Within PBE, monoclinic Al₂AsGa₂P₃ [#6] (remark: doubtful) is found to have an average electron effective mass of 0.31 m0.
ZrO2 [P42/nmc] was studied in HSE06@PBE, where its theoretical minimum direct band gap equals 6.190 eV. As measured, ZrO2 (tetragonal, P42/nmc) has a smallest direct gap of 5.87 eV (film, nanostructure, 5 nm layers in Al2O3 nanolaminate, Al2O3 absorption subtracted, optical transmission and reflection).
Within PET-MAD-S 1.6+D3(BJ) (machine-learned potential), orthorhombic F₂H₂MgZn [#65] is found to have a volume per atom of 10 Å³/atom.
Within PBE, HfSiC2 [P63mc] is found to have a formation enthalpy of -0.1 eV per atom.
Within PET-OMAD-S (machine-learned potential), orthorhombic CoSiW [#38] (under uniaxial strain of +1.6% in the [010] direction, other dimensions fixed) is found to have a strain-induced change in total energy of 3.908 meV atom⁻¹ and a tension-positive uniaxial stress of 6.314 GPa.
trigonal C₂K₂Pt [#164] (+2% biaxial (0001) strain at constant perpendicular cell length) was studied in PBEsol, where its theoretical minimum direct band gap equals 0.846 eV.
Within PBE, rhombohedral ordered Sc₀.₅In₀.₅N [#166] is found to have a theoretical energy gap of 1.9 eV.
Cd3Se3O10 [P21] (-4.5% biaxial strain in the (010) plane, other dimensions held) was studied in PBEsol (remark: doubtful), where its strain-induced change in total energy equals 25.45 meV atom⁻¹.
wurtzite AlN (+2% strain applied along the [11-20] axis) was studied in PBEsol, where its average transverse strain equals -0.530 %.
monoclinic Cu₂S₃Sc₂Se [#5] (under an applied pressure of 1 GPa) was studied in GLLB-SC, where its average electron effective mass equals 0.96 m0.
Within PBE, trigonal Br₂ClCuLi₂ [#156] is found to have a volume per atom of 20 Å³/atom.
rhombohedral Al₂GaInSe₆ [#146] (biaxial ε∥ = +1.2%, (0001) plane) was studied in PBE, where its volume per atom equals 23 Å³/atom.
Within PBE, a sheet of AuCl (+0.5% biaxial strain in its plane) (remark: doubtful) is found to have a mean nearest-neighbour distance of 2.363 Å, a vertical height h between the lowest and highest atoms of 3.580 Å, a minimum distance from Cl to its nearest neighbors of 2.363 Å and a longest Cl bond length in the first coordination shell of 2.363 Å.
Within PET-OMAD-S (machine-learned potential), tetragonal ordered Zr₀.₅Hf₀.₅O₂ [#115] (under an applied pressure of 6 GPa) is found to have a volume per atom of 11 Å³/atom.
A sheet of CdI2 (+2% biaxial strain in its plane) was studied in PBE, where its electron affinity (EA) equals 4.0 eV.
monoclinic ordered Ga₀.₅Al₀.₅Sb [#8] (biaxial ε∥ = +1.6%, (001) plane) was studied in LDA, where its theoretical energy gap equals 0.2 eV.